Calculated properties

transition-state theory on RPBE with r²SCAN+rVV10's prefactor run on one cobalt adatom on a 1×1 commensurate tungsten overlayer two atomic layers thick on Mo(110) (remark: not checked against measurements; functionals disagree on its spin; the added element's arrangement is assumed) finished: jump rate per path along the easiest diffusion direction at 25 °C = 970 s⁻¹, jump rate per path along the easiest diffusion direction at 100 °C = 77000 s⁻¹, jump rate per path along the easiest diffusion direction at 250 °C = 1.1e+07 s⁻¹, jump rate per path along the easiest diffusion direction at 400 °C = 1.8e+08 s⁻¹
DD-RSH-CAM run on luzonite-type Ga3AlAs4, fluorine incorporated on the arsenic sublattice (F_As), an ordered alloy finished: nearest-neighbor F-Al distance (charge state +2) = 1.72 angstrom, distance of the F atom from the lattice site, charge +2 = 0.61 angstrom, nearest-neighbor F-Al distance (charge state 0) = 1.77 angstrom, distance of the F atom from the lattice site, charge 0 = 1.21 angstrom, nearest-neighbor F-Al distance (charge state -2) = 1.68 angstrom, distance of the F atom from the lattice site, charge -2 = 1.19 angstrom
r²SCAN+rVV10 run on 5-atom Mg nucleus on a Ru(0001) substrate, unreacted with the surface (remark: this method missed its lab check; the program warned about an electronic state) finished: energy of the heaped or upright form relative to the flat-lying form = 1.09 eV
r²SCAN+rVV10 run on HfO2(-111) (monoclinic, hydroxylated, terminal OH 2.3/nm², bridging OH 2.3/nm²), band of the Hf-O stretch of OH bonded to two Hf (one mode per cell) at the reacting site after the step O-H* + MoOCl4 → O-MoOCl3* + HCl, 1.3 nm² cell (remark: not checked against measurements; other bonds also changed, which the equation doesn't show; the product may have lower forms; less sure, as it couples to atoms that were held) finished: integrated IR absorption intensity per cell, polarised along the surface normal = 19 km/mol
LDA run on (La + W)-doped rutile TiO2 (16-f.u. cell, Ti sites substituted with 2 La and 1 W), lowest arrangement found, stress-free, space group P1, the ideal rutile cell's axes a ≤ b, single domain at 0 K and fixed strain (remark: the same calculation in r2SCAN+rVV10 missed its lab check; the rutile cell is partly reconstructed; the rutile cell can't hold a distortion that may lower it; the cell is polar, so this may be a frozen ferroelectric's response; undoped rutile TiO2 comes out much too soft) finished: a-axis relative permittivity between −1 and +1 MV/cm = 53.4, induced polarization P_ind (1 MV/cm, E ∥ a, stiffer sense) = 4.59 μC cm⁻², energy storage density at 1 MV/cm along the a axis, in the stiffer sense = 2.27 J/cm³, induced dipole moment per unit volume along a at 1 MV/cm (softer bias polarity) = 4.68 μC cm⁻², stored energy density at 1 MV/cm along a (softer field polarity) = 2.35 J/cm³
RPBE ΔSCF on r²SCAN+rVV10 geometries run on Ir(111) surface with a 1/4 ML (2×2) oxygen overlayer in fcc hollow sites, surface Ir atom (bonded to O and 9 Ir, and to Ru of the adsorbate; 1.2 Å below the adsorbate-free surface's top heavy atom) beside the adsorbed product of the step Ru(EtCp)2 → Ru(EtCp)* + EtCp*, coverage 0.98 per nm² (remark: its lab check passed, but had no case like this; the product may have lower forms) finished: binding energy of the Ir 4f7/2 photoemission line (zero at the Fermi level, calibrated using one measured line) = 60.95 eV, Ir 4f7/2 CLS relative to the substrate component = 0.14 eV
r²SCAN+rVV10//rev-vdW-DF2 run on H-transfer step from adsorbed Pt(CH2CHCH2) to the Pt(111) surface, Pt(CH2CHCH2)* → Pt(CH2CCH2)* + H* (remark: the same calculation in rev-vdW-DF2 missed its lab check) finished: forward activation barrier from the adsorbed reactant = 1.04 eV
r²SCAN on r²SCAN+rVV10 geometries run on a-SnO2, reaction Sn-O + H2O → Sn-OH + H-O of one molecule with one Sn-O bond, at one 1.93 Å bond picked for a low transition state, with the attacked Sn bonded to 5 O, and the leaving O to 2 Sn at an angle of 128° to the bond (remark: the same calculation in r2SCAN+rVV10 missed its lab check on reaction energies; a learned potential made the glass; other bonds change too; the search is unsure in glasses with a metal; the attacked bond doesn't fully break) finished: E(product) − E(empty glass) − E(free molecule) = -1.25 eV
RPBE run on GB diffusion of Cl in fcc Cu, Σ9 (221)[1-10] symmetric tilt boundary (remark: the same calculation in r2SCAN missed its lab check) finished: activation energy Q for diffusion parallel to [1-10], incl. any defect formation = 0.57 eV, activation energy Q for diffusion parallel to [11-4], incl. any defect formation = 0.64 eV
rev-vdW-DF2 run on otherwise H-covered Si(110), band of the bend of SiH bonded to three Si (the higher in wavenumber of 2 such; one mode per cell) at the reacting site after the step Si2H6(g) → SiH3* + SiH3* (at two bonded surface atoms (bare Si and bare Ge)), 1.3 nm² cell (remark: not checked against measurements; the product may have lower forms) finished: integrated IR absorption intensity per cell, polarised along the surface normal = 0.0 km/mol
a mean-field microkinetic model on rev-vdW-DF2 (worse than guessing on published processes) run on thermal atomic layer deposition of nickel on Ni(111) from Ni(dmap)2, HI and H2 dosed in that order, doses: 10 Pa for 2 s then 100 Pa for 10 s then 100 Pa for 10 s, with 5 s purges, dmap: 1-dimethylamino-2-propoxide (remark: this model missed its lab check; may miss an oxide, with no Hubbard U; the model has no sink for the precursor's carbon, so any that stays limits growth; by-products leave only because the model's crowding weakens their binding; unlimited, CVD-like growth from an endless supply of gas, with solid C favoured) finished: net GPC (Ni, 400 °C) = 45 atoms/nm²
optB88-vdW//rev-vdW-DF2 run on decomposition of Al(CH3)2Cl* to Al(CH3)2* + Cl* over aluminum-terminated Al3Ta(110) with preadsorbed carbon (8.6 atoms/nm²), 1.4 nm² cell (remark: the same calculation in rev-vdW-DF2 missed its lab check on clean surfaces' barriers; the layer has a lower arrangement that the search missed; the surface itself rearranges; may include a further rebuilding of the surface; the clean surface was searched harder than the layer; the clean surface's value is doubtful; further bonds break past the saddle) finished: transition-state energy relative to that on the clean surface, both referenced to the gas phase = -1.63 eV